Simulation summary

r²SCAN+rVV10 predicts that the band of the Hf-N stretch of N bonded to two C and Hf (mixed with the skeletal bend at N bonded to two C and Hf; rock of CH3 bonded to N; 2 modes per cell) at the reacting site after the step Ge-O-H* + Hf(NMe2)4 → Ge-O-Hf(NMe2)3* + HNMe2 (earlier: GeCl4 binds at O-H and loses Cl as HCl, then H2O replaces the grafted group's Cl with OH, releasing HCl (three times)) on low-cristobalite SiO2(101) (single-silanol coverage: 4.9 nm⁻²) (computational cell 1.6 nm² in area) (remark: such values missed their lab check in r2SCAN+rVV10; the product may have lower forms) has a harmonic wavenumber (intensity-weighted mean) of 525 cm-1 and a harmonic wavenumber with D in place of H of 461 cm-1.